crystal & space group & case & theory & result \\
\hline
monoclinic hafnium oxide & - & F–Sr defect pair (FO–SrHf) & DFT (r2SCAN) & binding energy (positive if they attract) (F_O(+1) + Sr_Hf(-2) → F_O–Sr_Hf(-1)) 0.99 eV \\
trigonal MgZn$_2$N$_2$ & P$\bar{3}$m1, trigonal & antisite Zn on the Mg sublattice (ZnMg), host decomposition products as atomic reservoirs & r2SCAN with HSE06 band edges & formation energy with Fermi level at valence band top (charge 0) 0.74 eV \\
monoclinic Ba$_2$LaMoO$_6$(11$\bar{1}$) slab & C2/m, monoclinic & outermost layer O, subsurface LaMoO$_2$, from the bulk band edges & hybrid DFT (HSE06) & ionization potential 3.93 eV \\
rhombohedral Zr$_3$Ta$_2$C$_5$ & R$\bar{3}$m, rhombohedral & neutral vacant C site (VC), C-rich chemical potential, lattice site 6c, frac. coords. [0, 0, 0.3] & DFT (r2SCAN) & unrelaxed formation energy 1.62 eV; change of net moment 0.0 μB \\
Lu2ZrO5 & Cmcm & Nb on Zr's site & hybrid DFT (HSE06) & transition level above valence band (+1/0) 3.96 eV; transition level below conduction band (+1/0) 1.83 eV; transition level above valence band (0/-1) 4.90 eV; transition level below conduction band (0/-1) 0.90 eV \\
rhombohedral ordered Hg$_{0.5}$Cd$_{0.5}$Te & R3m, rhombohedral & neutral vacant Cd site (VCd), Cd-rich & r2SCAN+rVV10 & unrelaxed formation energy 2.78 eV; change of net moment 0.0 μB \\
Sr4PtO6 & R-3c & (11-20) surface, ending in 2 Sr over 2 O, from the bulk band edges & DFT (r2SCAN) & ionization potential 3.30 eV \\
monoclinic Sc$_6$CN$_2$(20$\bar{1}$) slab & C2/m, monoclinic & outermost layer 3 Sc, subsurface CN$_2$ & DFT (r2SCAN) & outer atoms move out from slab middle (Sc) 0.01 Å \\